1. Na2Mn(NH2)4 (P21/c), (10-1) surface, ending in H over H and Mn, from the bulk band edges: r2SCAN ionization potential 3.1 eV
2. K$_2$PdSe$_2$ (Immm), (001) face, K-terminated, with PdSe$_2$ beneath, from the bulk band edges: r2SCAN+rVV10 electron affinity 1.5 eV
3. zinc-blende boron monoarsenide, vacancy-assisted diffusion of substitutional S on As sites, q = 0: RPA+ on HSE06's orbitals (remark: In r2SCAN the search met a form with two or more host atoms on other elements' sites, 4.0 eV under the path's top; The program warned of excitonic_instability at the lowest form or on the highest hop, so an electronic state may not be the lowest; At the highest saddle the closed shell isn't the lowest electronic state; HSE06's own value at that k-point differs by 0.63 eV from that with the cell's usual sampling, so the defect's levels disperse or its state differs; The program warned of gap_may_close; this method missed its lab check) migration barrier (in all three dimensions) 6.08 eV
4. Rh2Al9 (P21/c), neutral Rh vacancy, Rh-rich: r2SCAN formation energy 4.0 eV